Simulation summary

formula & space group & case & theory & remark & density of states within about 0.2 eV of the Fermi energy [states/eV per atom] \\
\hline
Ni2MgP2 (100) surface & I4/mmm, no. 139 & 9.6 Å slab & HSE06 & doubtful & 0.326 \\